Simulation summary

Ag8Sb in I4/mmm, tetragonal, (110) face, 12.3 Å thick layer / PBEsol / average DOS within approximately ±0.2 eV of the Fermi level 0.332 states/eV per atom